Computed values

h-BN (space group P63/mmc), Si on B's site next to a vacancy of B, at the measured lattice, charge -1, spin 1/2, about C1 symmetry, nucleus: N with 3 B at 1.44 to 1.47 Å, 2.44 Å from the atom with the most spin / r2SCAN on HSE06 geometries (remark: in a test radical the isotropic part was over 25% off the all-electron value) / a_iso(¹⁴N) 11.8 MHz / ¹⁴N anisotropic hyperfine constant b (A∥ = a + 2b) 1.95 MHz
wurtzite AlN, Al-site Cr, charge -1, spin 2, about C3v symmetry, nucleus: N with 4 Al at 1.87 to 1.90 Å, 4.8 Å from the atom with the most spin, mean of 6 alike / r2SCAN on HSE06 geometries (remark: in a test radical the isotropic part was over 25% off the all-electron value) / a_iso(¹⁴N) 0.53 MHz / ¹⁴N anisotropic hyperfine constant b (A∥ = a + 2b) 0.09 MHz
alpha-GaN, Ga-site Hg, charge 0, spin 1/2, about Cs symmetry, nucleus: N with 3 Ga at 1.90 to 1.92 Å and 1 Hg at 2.18 Å, 3.59 Å from the atom with the most spin, mean of 2 alike / r2SCAN on HSE06 geometries (remark: in a test radical the isotropic part was over 25% off the all-electron value) / a_iso(¹⁴N) 3.00 MHz / ¹⁴N anisotropic hyperfine constant b (A∥ = a + 2b) 3.12 MHz